hydroxylated m-HfO2(-111) with terminal and bridging OH coverages of 2.3 and 2.3 nm⁻², S atom (bonded to O and Hf of the surface) of adsorbed atomic S, surface coverage 0.76 nm⁻²; r2SCAN+rVV10 (remark: a bond of the surface opens); S–O bond length to the surface: 1.73 Å; S–Hf bond length to the surface: 2.59 Å; z − z(top heavy atom of the adsorbate-free surface): 0.2 Å
quartz (silicon dioxide) (P3221), Ga incorporated on the Si sublattice next to S incorporated on the O sublattice (Ga_Si–S_O), C1-symmetric defect with net charge +2; RPBE at r2SCAN's lattice; S–O bond length at the defect: 1.620 Å